DFT results

Compound, Space group, Functional, Result
NbSiY, No. 129, r²SCAN, elastic tensor component C11 154 GPa; elastic tensor component C12 124 GPa; elastic tensor component C13 55.4 GPa; elastic tensor component C33 186 GPa; elastic tensor component C44 71.6 GPa; elastic tensor component C66 105 GPa
Ag₂As₂Se₅, No. 12, r2SCAN+rVV10, elastic tensor component C44 15.5 GPa; elastic tensor component C55 6.3 GPa; elastic tensor component C66 14.6 GPa; elastic tensor component C15 -4.8 GPa; elastic tensor component C25 -3.3 GPa; elastic tensor component C35 -3.8 GPa
Ag₃Sr₂, No. 71, r²SCAN, elastic tensor component C44 15.1 GPa; elastic tensor component C55 13.3 GPa; elastic tensor component C66 31.2 GPa
CuNaTe₃Zr, No. 62, r2SCAN+rVV10, elastic tensor component C11 36.3 GPa; elastic tensor component C12 17.2 GPa; elastic tensor component C13 20.1 GPa; elastic tensor component C22 88.7 GPa; elastic tensor component C23 20.4 GPa; elastic tensor component C33 76.7 GPa
Ba2Fe2O5, C2/c, r2SCAN+U, elastic tensor component C46 -12.0 GPa
MgAlF₅·2H₂O, No. 74, r²SCAN, elastic tensor component C11 167 GPa; elastic tensor component C12 51.4 GPa; elastic tensor component C13 43.5 GPa; elastic tensor component C22 120 GPa; elastic tensor component C23 47.0 GPa; elastic tensor component C33 91.2 GPa
manganese(III) carbonate, No. 2, r2SCAN+U, elastic tensor component C11 123 GPa; elastic tensor component C12 27.3 GPa; elastic tensor component C13 27.6 GPa; elastic tensor component C22 38.1 GPa; elastic tensor component C23 27.3 GPa; elastic tensor component C33 38.3 GPa
Fe₂InY, No. 51, r²SCAN, elastic tensor component C44 49.4 GPa; elastic tensor component C55 24.1 GPa; elastic tensor component C66 77.8 GPa
O₈P₂TiV, No. 1, r2SCAN+U, elastic tensor component C45 -4.9 GPa; elastic tensor component C46 4.2 GPa; elastic tensor component C56 0.9 GPa
Ga₃Ru₄Sc, No. 47, r²SCAN, elastic tensor component C44 78.7 GPa; elastic tensor component C55 108 GPa; elastic tensor component C66 100 GPa
Al₂Si₄Sr₃, No. 12, r²SCAN, elastic tensor component C46 -5.7 GPa
AgO₇P₂Sr, No. 14, r²SCAN, elastic tensor component C44 21.1 GPa; elastic tensor component C55 41.1 GPa; elastic tensor component C66 32.3 GPa; elastic tensor component C15 -8.0 GPa; elastic tensor component C25 -9.8 GPa; elastic tensor component C35 -9.2 GPa